Calculated properties

FeAl6 (Cmcm), Cd substituting for Al (site 1 of 3), 1 in 24
functional: DFT-r2SCAN
energy of substitution: 0.89 eV

magnesium tetraboride (No. 62), Cl replacing B (Cl_B) (5-fold site), 1-in-32 replacement
functional: M06-2X
theoretical maximum bandgap in the neighbourhood of the Fermi energy: 2.775 eV
theoretical ε(lowest unoccupied) − ε(highest occupied): 2.775 eV

SrPdBi2O6 (No. 146), Si replacing Bi (Si_Bi) (site 2 of 2), 1-in-8 replacement
functional: DFT-r2SCAN
theoretical maximum bandgap in the neighbourhood of the Fermi energy: 0.712 eV
theoretical ε(lowest unoccupied) − ε(highest occupied): 0.079 eV

Sc4As2SeS (No. 10), neutral interstitial N (N_i), calculated in a cell of 32 atoms
functional: DFT-HSE06
density of states within about 0.4 eV of the Fermi energy: 0.296 states/eV per atom

TaNbVW, (110)-cut slab, approx. thickness 11 Å, Ti instead of the outermost Nb
functional: DFT-HSE06
vacuum work function: 4.79 eV

(110) TiTaWAl surface (No. 99), film thickness 9.2 Å
functional: DFT-PBEsol
E_surf: 2.47 J/m2

(110) LaYAg2 surface (No. 123), film thickness 10.3 Å
functional: DFT-HSE06
vacuum work function: 2.98 eV

CoGa4Al (No. 140), neutral Co-site vacancy (V_Co), 24-atom host supercell, chemical potentials taken from the elemental phases
functional: SOGGA11
remark: doubtful: it includes the strain energy of another functional's geometry
E_f: 1.59 eV